WC run on Si7C (P-1, triclinic) finished: near-Fermi-level density of states (DOS, window half-width ≈ 0.4 eV) = 0.089 states/eV per atom
LDA run on 1T-TiSe2 (P-3m1, trigonal), -3.6% biaxial strain in the (0001) plane finished: near-Fermi-level density of states (DOS, window half-width ≈ 0.4 eV) = 0.367 states/eV per atom
r2SCAN run on Ni3PtSi4 (Pm, monoclinic) finished: near-Fermi-level density of states (DOS, window half-width ≈ 0.4 eV) = 0.281 states/eV per atom
WC run on Al2BaSi2 (Pnma, orthorhombic) finished: near-Fermi-level density of states (DOS, window half-width ≈ 0.4 eV) = 0.142 states/eV per atom
PBEsol run on monoclinic Nb6C5 (C2/m, monoclinic) finished: near-Fermi-level density of states (DOS, window half-width ≈ 0.4 eV) = 0.344 states/eV per atom
PBE run on NiAs-type PtSb (P63/mmc), neutral B interstitial, 32-atom cell finished: near-Fermi-level density of states (DOS, window half-width ≈ 0.4 eV) = 0.464 states/eV per atom
SCAN run on Ga2Li3 (R-3m, rhombohedral), neutral Ga-on-Li antisite defect (next to 8 Ga and 6 Li), supercell of 35 atoms finished: near-Fermi-level density of states (DOS, window half-width ≈ 0.4 eV) = 0.203 states/eV per atom
PBEsol run on AgAu3 (C2/m, monoclinic) finished: near-Fermi-level density of states (DOS, window half-width ≈ 0.4 eV) = 0.286 states/eV per atom